According to r2SCAN, Y$_2$Pd$_4$AlSn (P$\bar{3}$m1) has a bulk modulus of 114 GPa.
At the r2SCAN level, C14 WBe$_2$ (P6$_3$/mmc) shows a bulk modulus of 228 GPa.